Simulation summary

Formula & System & Functional & Remark & Mean effective coordination number of Ta & Mean bond length of Ta [Å] & Mean Bader charge of Ta [e] & Mean number of cations bound to N & Mean bond length of N [Å] & Mean Bader charge of N [e] \\
\hline
substrate-free ZrO2 film with a thickness of 6 cation layers, cut parallel to the (100) plane of the polar Pca21 crystal & polar axis c, 1×2 cell, bare, 1 Ta for Zr and 1 N for O per 51 Å² cell, dopants in the second cation layer & r2SCAN+rVV10 & not checked against measurements; the doped film is only metastable & 5.4 & 1.994 & 2.85 & 4 & 2.190 & -1.63 \\